{"formula": "Al4CdP4Se", "sg": "No. 160", "xc": "r2SCAN", "shear modulus [GPa]": 41, "Young's modulus [GPa]": 106}
{"formula": "Ir2W(001) slab", "sg": "No. 63", "xc": "r2SCAN", "work function [eV]": 5.13}